HSE06 hybrid DFT run on rhombohedral YOF (R-3m), Gd on Y's site (remark: this charge state isn't settled) finished: displacement of the Gd atom from the lattice site (charge +2) = 0.08 Å